At the r²SCAN+rVV10 level, a single Cu adatom on the Al(111) surface whose outermost layer is one-quarter Sn (remark: not checked against measurements; the adatom is metastable, as it's lower once it enters or rearranges the surface; the added element's arrangement is assumed) shows a hopping diffusion barrier E_hop along the lowest-barrier direction of 0.619 eV and an exchange diffusion barrier with a surface atom of 0.397 eV.